Computed values

Compound  Method  Adsorption zero-point energy difference, adsorbed minus free state [eV]  net charge of the adsorbed species by Bader analysis [e]  Adsorption-induced work function shift Δφ for a surface area of 1.41 nm² per adsorbate [eV]  Wavenumber of the stiffest harmonic adsorbate mode [1/cm]
CH3CCH on the (101) face of Al/Cu-terminated θ-CuAl2  rev-vdW-DF2  0.06  -1.40  -0.18  2982